Relaxed structures from a DFT study of the C vacancy at the Lomer edge dislocation in C (Fd-3m)

They can include metastable forms and reference structures, such as a clean host or a free molecule. Learned potentials proposed many of the starting structures, and made any amorphous part.

The defect in the dipole's cell (C559, charge +1, net moment 1 μB), relaxed in r2SCAN:
559
Lattice="12.608 -12.6352 -1.2587 12.6073 12.6352 1.2585 0 0 10.0687" pbc="T T T"
C 12.615 -11.267 0.002
C 13.986 -10.376 0.001
C 11.481 -10.326 0.003
C 12.91 -7.663 0
C 15.446 -7.688 0
C 7.975 -7.57 -0.001
C 10.436 -7.631 0
C 11.686 -6.757 0
C 14.19 -6.769 -0.001
C 16.752 -6.785 -0.001
C 6.722 -6.736 -0.001
C 9.222 -6.741 0
C 5.482 -4.232 -0.001
C 7.962 -4.232 0
C 10.396 -4.133 0
C 12.861 -4.07 0
C 15.409 -4.032 -0.002
C 18.026 -3.975 -0.012
C 20.633 -3.976 -0.012
C 6.722 -3.434 0
C 4.311 -3.305 0
C 9.132 -3.305 -0.001
C 11.553 -3.19 0
C 14.054 -3.146 0
C 16.638 -3.081 -0.002
C 22.02 -3.082 -0.001
C 5.923 -0.849 -0.001
C 7.52 -0.849 -0.001
C 0.993 -0.47 0
C 3.5 -0.546 0
C 9.943 -0.545 0
C 12.451 -0.47 0
C 14.975 -0.415 0.002
C 23.683 -0.415 0.002
C 17.572 -0.302 -0.005
C 21.082 -0.305 -0.006
C 19.33 -3.127 0.061
C 19.329 -2.078 1.192
C 17.755 -1.191 1.241
C 20.902 -1.192 1.241
C 12.472 -12.157 1.259
C 14.068 -9.482 1.259
C 11.564 -9.438 1.26
C 12.87 -8.559 1.259
C 15.414 -8.6 1.258
C 10.4 -8.501 1.258
C 6.722 -5.901 1.258
C 9.222 -5.895 1.258
C 11.685 -5.875 1.258
C 14.189 -5.861 1.258
C 16.75 -5.856 1.258
C 19.329 -5.854 1.259
C 5.469 -5.067 1.258
C 7.974 -5.067 1.258
C 10.434 -5.003 1.258
C 12.906 -4.966 1.258
C 15.443 -4.945 1.258
C 18.03 -4.92 1.265
C 6.722 -2.626 1.258
C 4.378 -2.439 1.258
C 9.066 -2.439 1.258
C 11.463 -2.297 1.258
C 13.971 -2.252 1.258
C 16.574 -2.184 1.255
C 22.084 -2.185 1.255
C 5.637 -1.676 1.258
C 7.807 -1.676 1.258
C 3.317 -1.433 1.258
C 10.126 -1.433 1.258
C 12.597 -1.358 1.259
C 15.127 -1.304 1.258
C 23.532 -1.304 1.258
C 5.169 1.188 1.258
C 8.274 1.188 1.258
C 2.538 1.312 1.259
C 10.906 1.312 1.259
C 13.436 1.368 1.26
C 15.904 1.447 1.263
C 22.754 1.447 1.263
C 18.24 1.67 1.254
C 20.418 1.67 1.254
C 6.721 2.072 1.258
C 3.978 2.185 1.258
C 9.466 2.185 1.258
C 12.065 2.259 1.259
C 14.571 2.309 1.262
C 16.979 2.44 1.257
C 21.679 2.44 1.257
C 19.329 2.62 1.255
C 5.426 4.902 1.258
C 8.017 4.902 1.258
C 10.605 4.947 1.258
C 13.141 4.972 1.259
C 15.615 5.005 1.258
C 18.076 5.066 1.258
C 6.721 5.84 1.258
C 9.299 5.85 1.258
C 11.861 5.866 1.258
C 14.365 5.878 1.258
C 16.828 5.894 1.258
C 15.655 8.502 1.258
C 10.642 8.603 1.257
C 13.19 8.565 1.258
C 14.498 9.445 1.258
C 11.996 9.49 1.258
C 12.611 -11.271 2.516
C 13.984 -10.378 2.516
C 11.474 -10.333 2.516
C 12.91 -7.663 2.516
C 15.446 -7.688 2.517
C 7.974 -7.571 2.517
C 10.436 -7.631 2.516
C 11.686 -6.757 2.516
C 14.191 -6.769 2.516
C 16.752 -6.784 2.518
C 6.722 -6.737 2.517
C 9.222 -6.742 2.517
C 5.481 -4.232 2.517
C 7.962 -4.232 2.517
C 10.397 -4.133 2.517
C 12.863 -4.069 2.517
C 15.41 -4.032 2.516
C 18.016 -3.974 2.513
C 20.643 -3.974 2.513
C 6.722 -3.434 2.517
C 4.31 -3.305 2.517
C 9.133 -3.305 2.517
C 11.555 -3.19 2.517
C 14.06 -3.147 2.516
C 16.645 -3.088 2.515
C 22.013 -3.088 2.515
C 19.329 -3.014 2.511
C 5.923 -0.849 2.517
C 7.521 -0.849 2.517
C 0.986 -0.471 2.517
C 3.498 -0.546 2.517
C 9.946 -0.546 2.517
C 12.458 -0.471 2.517
C 14.992 -0.422 2.517
C 23.667 -0.422 2.517
C 17.606 -0.315 2.511
C 21.052 -0.316 2.511
C 5.001 0.311 2.517
C 8.443 0.311 2.517
C 2.396 0.427 2.517
C 11.047 0.427 2.517
C 13.579 0.478 2.517
C 16.092 0.551 2.516
C 22.567 0.551 2.516
C 18.528 0.844 2.513
C 20.13 0.844 2.513
C 6.722 2.997 2.517
C 4.043 3.089 2.517
C 9.4 3.089 2.517
C 11.983 3.153 2.517
C 14.487 3.197 2.518
C 16.915 3.304 2.517
C 21.743 3.304 2.516
C 19.329 3.429 2.515
C 5.409 3.969 2.517
C 8.034 3.969 2.517
C 10.637 4.035 2.517
C 13.181 4.076 2.518
C 15.651 4.134 2.517
C 18.088 4.229 2.516
C 20.57 4.229 2.516
C 16.829 6.741 2.517
C 9.302 6.779 2.516
C 11.862 6.774 2.516
C 14.366 6.76 2.517
C 15.617 7.632 2.517
C 8.021 7.715 2.524
C 10.607 7.69 2.516
C 13.145 7.669 2.517
C 14.588 10.338 2.517
C 12.08 10.384 2.517
C 13.454 11.277 2.517
C 12.472 -12.157 3.774
C 14.068 -9.483 3.774
C 11.564 -9.438 3.773
C 12.87 -8.559 3.774
C 15.414 -8.6 3.775
C 10.4 -8.501 3.774
C 6.722 -5.901 3.775
C 9.222 -5.895 3.775
C 11.685 -5.875 3.775
C 14.189 -5.861 3.775
C 16.751 -5.854 3.775
C 19.329 -5.85 3.775
C 5.469 -5.068 3.775
C 7.975 -5.067 3.775
C 10.434 -5.003 3.775
C 12.906 -4.966 3.775
C 15.444 -4.945 3.775
C 18.033 -4.909 3.775
C 6.722 -2.626 3.775
C 4.377 -2.439 3.775
C 9.066 -2.439 3.775
C 11.465 -2.297 3.775
C 13.975 -2.252 3.775
C 16.581 -2.185 3.775
C 22.078 -2.185 3.775
C 19.329 -2.069 3.775
C 5.636 -1.676 3.775
C 7.807 -1.676 3.775
C 3.316 -1.434 3.775
C 10.127 -1.433 3.775
C 12.6 -1.359 3.775
C 15.134 -1.307 3.775
C 23.524 -1.307 3.775
C 17.773 -1.191 3.775
C 20.886 -1.191 3.775
C 5.169 1.188 3.775
C 8.274 1.188 3.775
C 2.536 1.312 3.775
C 10.907 1.311 3.775
C 13.44 1.364 3.775
C 15.916 1.436 3.775
C 22.742 1.436 3.775
C 18.242 1.67 3.775
C 20.416 1.67 3.775
C 6.721 2.072 3.775
C 3.977 2.185 3.775
C 9.466 2.184 3.775
C 12.068 2.257 3.775
C 14.577 2.303 3.775
C 16.982 2.437 3.775
C 21.676 2.437 3.775
C 19.329 2.62 3.775
C 5.426 4.903 3.776
C 8.017 4.903 3.776
C 10.605 4.947 3.775
C 13.141 4.972 3.775
C 15.615 5.004 3.775
C 18.076 5.065 3.775
C 6.722 5.842 3.777
C 9.299 5.851 3.776
C 11.86 5.866 3.775
C 14.365 5.878 3.775
C 16.829 5.893 3.775
C 15.654 8.503 3.775
C 10.641 8.603 3.775
C 13.187 8.566 3.775
C 14.496 9.445 3.775
C 11.991 9.488 3.775
C 12.615 -11.267 5.031
C 13.986 -10.376 5.032
C 11.481 -10.326 5.03
C 12.91 -7.663 5.033
C 15.446 -7.688 5.033
C 7.975 -7.57 5.033
C 10.436 -7.631 5.033
C 11.686 -6.757 5.033
C 14.191 -6.769 5.033
C 16.752 -6.784 5.032
C 6.722 -6.736 5.033
C 9.222 -6.741 5.033
C 5.481 -4.232 5.034
C 7.962 -4.232 5.033
C 10.397 -4.133 5.033
C 12.863 -4.069 5.033
C 15.41 -4.032 5.034
C 18.016 -3.974 5.037
C 20.643 -3.974 5.037
C 6.722 -3.434 5.034
C 4.31 -3.305 5.034
C 9.133 -3.305 5.033
C 11.555 -3.19 5.033
C 14.06 -3.147 5.033
C 16.645 -3.088 5.035
C 22.013 -3.088 5.034
C 19.329 -3.014 5.039
C 5.923 -0.849 5.034
C 7.521 -0.849 5.034
C 0.986 -0.471 5.033
C 3.497 -0.546 5.033
C 9.946 -0.546 5.033
C 12.458 -0.471 5.033
C 14.992 -0.422 5.033
C 23.667 -0.422 5.033
C 17.606 -0.316 5.039
C 21.053 -0.315 5.039
C 5.001 0.311 5.034
C 8.443 0.311 5.033
C 2.396 0.427 5.033
C 11.047 0.427 5.033
C 13.579 0.478 5.033
C 16.092 0.551 5.034
C 22.567 0.55 5.034
C 18.528 0.844 5.037
C 20.13 0.844 5.037
C 6.722 2.997 5.034
C 4.043 3.089 5.033
C 9.4 3.089 5.033
C 11.983 3.152 5.033
C 14.487 3.197 5.032
C 16.915 3.304 5.033
C 21.743 3.304 5.033
C 19.329 3.429 5.034
C 5.409 3.969 5.034
C 8.034 3.969 5.034
C 10.637 4.035 5.033
C 13.181 4.076 5.032
C 15.651 4.134 5.033
C 18.088 4.229 5.034
C 20.57 4.229 5.034
C 16.829 6.741 5.033
C 9.3 6.781 5.034
C 11.862 6.774 5.033
C 14.366 6.761 5.033
C 15.617 7.633 5.033
C 8.017 7.726 5.034
C 10.607 7.69 5.034
C 13.144 7.669 5.033
C 14.586 10.338 5.034
C 12.076 10.383 5.034
C 13.451 11.277 5.034
C 12.485 -12.15 6.29
C 14.068 -9.482 6.291
C 11.566 -9.436 6.29
C 12.871 -8.558 6.291
C 15.415 -8.6 6.292
C 10.402 -8.499 6.292
C 6.722 -5.901 6.292
C 9.222 -5.894 6.292
C 11.685 -5.875 6.292
C 14.189 -5.861 6.292
C 16.749 -5.856 6.292
C 19.329 -5.854 6.291
C 5.469 -5.067 6.292
C 7.974 -5.067 6.292
C 10.434 -5.003 6.292
C 12.906 -4.966 6.292
C 15.443 -4.945 6.292
C 18.03 -4.92 6.285
C 6.722 -2.626 6.292
C 4.378 -2.439 6.292
C 9.066 -2.439 6.292
C 11.463 -2.297 6.292
C 13.971 -2.252 6.292
C 16.574 -2.184 6.295
C 22.084 -2.185 6.295
C 5.637 -1.676 6.292
C 7.807 -1.676 6.292
C 3.317 -1.433 6.292
C 10.126 -1.433 6.292
C 12.597 -1.358 6.291
C 15.127 -1.304 6.291
C 23.532 -1.305 6.291
C 17.756 -1.191 6.309
C 20.903 -1.192 6.308
C 5.169 1.188 6.292
C 8.274 1.188 6.292
C 2.538 1.312 6.292
C 10.906 1.312 6.292
C 13.436 1.368 6.29
C 15.904 1.447 6.287
C 22.754 1.447 6.287
C 18.24 1.67 6.296
C 20.418 1.67 6.296
C 6.721 2.072 6.292
C 3.978 2.185 6.292
C 9.466 2.185 6.292
C 12.065 2.259 6.291
C 14.571 2.309 6.288
C 16.979 2.44 6.292
C 21.679 2.44 6.293
C 19.329 2.62 6.295
C 5.426 4.903 6.292
C 8.017 4.903 6.292
C 10.605 4.947 6.292
C 13.141 4.972 6.291
C 15.615 5.005 6.292
C 18.076 5.065 6.292
C 6.722 5.842 6.291
C 9.299 5.851 6.291
C 11.86 5.866 6.292
C 14.364 5.878 6.292
C 16.828 5.894 6.292
C 15.654 8.503 6.292
C 10.641 8.603 6.293
C 13.187 8.566 6.292
C 14.496 9.445 6.292
C 11.991 9.488 6.292
C 19.328 -2.078 6.358
C 19.33 -3.126 7.489
C 0.993 -0.47 7.55
C 12.451 -0.47 7.55
C 14.975 -0.415 7.548
C 23.683 -0.415 7.548
C 13.567 0.484 7.549
C 16.051 0.581 7.542
C 22.61 0.583 7.543
C 14.485 3.199 7.549
C 8.021 7.715 7.543
C 13.454 11.277 7.55
C 12.616 -11.267 7.551
C 13.988 -10.375 7.551
C 11.484 -10.322 7.551
C 12.91 -7.663 7.551
C 15.446 -7.688 7.551
C 7.975 -7.569 7.551
C 10.437 -7.63 7.551
C 11.687 -6.757 7.551
C 14.191 -6.769 7.551
C 16.752 -6.785 7.55
C 6.722 -6.736 7.551
C 9.223 -6.741 7.551
C 5.482 -4.232 7.551
C 7.962 -4.232 7.551
C 10.396 -4.133 7.55
C 12.861 -4.07 7.55
C 15.409 -4.032 7.552
C 18.026 -3.975 7.562
C 20.633 -3.976 7.561
C 6.722 -3.434 7.551
C 4.311 -3.305 7.551
C 9.132 -3.305 7.551
C 11.553 -3.19 7.55
C 14.054 -3.146 7.55
C 16.638 -3.081 7.551
C 22.02 -3.082 7.551
C 5.923 -0.849 7.551
C 7.52 -0.849 7.551
C 3.5 -0.546 7.55
C 9.943 -0.545 7.55
C 17.572 -0.302 7.555
C 21.082 -0.305 7.556
C 5.002 0.311 7.551
C 8.442 0.311 7.551
C 2.4 0.428 7.55
C 11.044 0.428 7.55
C 18.519 0.844 7.558
C 20.139 0.843 7.559
C 6.721 2.997 7.55
C 4.043 3.089 7.55
C 9.4 3.089 7.551
C 11.983 3.153 7.55
C 16.914 3.307 7.55
C 21.744 3.307 7.55
C 19.329 3.432 7.551
C 5.41 3.969 7.55
C 8.034 3.969 7.55
C 10.637 4.035 7.55
C 13.18 4.077 7.55
C 15.649 4.136 7.55
C 18.088 4.231 7.551
C 20.57 4.231 7.551
C 16.829 6.741 7.55
C 9.301 6.779 7.551
C 11.862 6.774 7.551
C 14.366 6.761 7.55
C 15.617 7.633 7.55
C 10.608 7.69 7.551
C 13.145 7.669 7.55
C 14.588 10.338 7.55
C 12.08 10.383 7.55
C 12.485 -12.15 8.812
C 14.069 -9.482 8.81
C 11.566 -9.436 8.811
C 12.871 -8.558 8.81
C 15.415 -8.6 8.81
C 10.402 -8.499 8.81
C 6.722 -5.901 8.809
C 9.222 -5.894 8.809
C 11.685 -5.874 8.809
C 14.189 -5.861 8.809
C 16.751 -5.856 8.809
C 19.329 -5.857 8.809
C 5.469 -5.067 8.809
C 7.974 -5.067 8.809
C 10.434 -5.002 8.809
C 12.906 -4.966 8.809
C 15.444 -4.945 8.809
C 18.033 -4.921 8.809
C 6.722 -2.626 8.809
C 4.379 -2.439 8.809
C 9.064 -2.439 8.809
C 11.456 -2.297 8.809
C 13.95 -2.25 8.809
C 16.534 -2.175 8.809
C 22.122 -2.177 8.809
C 5.637 -1.676 8.809
C 7.806 -1.676 8.809
C 3.321 -1.433 8.809
C 10.123 -1.433 8.809
C 12.585 -1.356 8.809
C 15.078 -1.292 8.809
C 23.582 -1.29 8.809
C 17.487 -1.065 8.809
C 21.175 -1.064 8.809
C 5.169 1.188 8.809
C 8.274 1.188 8.809
C 2.538 1.312 8.809
C 10.905 1.312 8.809
C 13.436 1.368 8.809
C 15.902 1.45 8.809
C 22.757 1.451 8.809
C 18.24 1.675 8.809
C 20.419 1.674 8.809
C 6.722 2.073 8.809
C 3.978 2.186 8.809
C 9.465 2.185 8.809
C 12.064 2.26 8.809
C 14.568 2.313 8.809
C 16.978 2.443 8.809
C 21.681 2.443 8.809
C 19.329 2.624 8.809
C 5.426 4.902 8.809
C 8.017 4.901 8.809
C 10.605 4.947 8.809
C 13.141 4.972 8.809
C 15.614 5.005 8.809
C 18.076 5.066 8.809
C 6.722 5.84 8.809
C 9.299 5.85 8.809
C 11.86 5.866 8.809
C 14.364 5.878 8.809
C 16.828 5.894 8.809
C 15.655 8.502 8.809
C 10.642 8.603 8.81
C 13.19 8.565 8.809
C 14.498 9.445 8.809
C 11.996 9.489 8.809
C 5.002 0.311 10.068
C 8.442 0.311 10.068
C 2.4 0.428 10.069
C 11.044 0.428 10.069
C 13.567 0.484 10.07
C 16.051 0.581 10.076
C 22.61 0.583 10.076
C 18.519 0.844 10.06
C 20.139 0.843 10.06
C 6.722 2.996 10.068
C 4.043 3.089 10.068
C 9.4 3.089 10.068
C 11.983 3.153 10.069
C 14.486 3.199 10.069
C 16.914 3.307 10.068
C 21.744 3.307 10.068
C 19.329 3.432 10.067
C 5.41 3.969 10.068
C 8.034 3.969 10.068
C 10.637 4.035 10.068
C 13.18 4.077 10.069
C 15.65 4.136 10.068
C 18.088 4.231 10.068
C 20.57 4.231 10.068
C 16.829 6.741 10.068
C 9.3 6.779 10.068
C 11.862 6.774 10.068
C 14.366 6.761 10.068
C 15.617 7.633 10.068
C 8.018 7.714 10.068
C 10.607 7.69 10.068
C 13.145 7.669 10.068
C 14.594 10.338 10.068
C 12.101 10.385 10.068
C 13.466 11.279 10.068
